DFT results

Calculations on a shorted FeCAP made of (001)-oriented Pca21 Hf0.5Zr0.5O2 and W(110) electrodes (8 cation planes thick, ordered alloy, bcc W strained to fit the film, abrupt single-domain model, polarization counted from cubic fluorite, with 1/2 O removed for each outermost cation at its top interface, polarized away from the top interface) with LDA on r²SCAN+rVV10 geometries (remark: not checked against measurements) yield an out-of-plane electric field in the film (negative if it opposes the polarization) of 2.7 MV/cm.
With TASK on r²SCAN+rVV10 geometries, we obtain for a shorted MIM capacitor with a wurtzite AlN(0001) dielectric and Pt(111) electrodes (8 cation planes thick, fcc Pt strained to fit the film, abrupt single-domain model, with 2/3 N added for each outermost cation at its top interface, polarized away from the top interface) (remark: not checked against measurements; an electrode reconstructed) an out-of-plane electric field in the film (negative if it opposes the polarization) of -1.5 MV/cm.